{"formula": "single strontium adatom on suspended monolayer ZrS₂ (1T polytype) without defects", "case": "in its adsorbed configuration", "xc": "r²SCAN+rVV10", "remark": "the spin state depends on the k-mesh", "Hirshfeld moment of Sr [μB]": 0.02, "net spin moment [μB]": 2}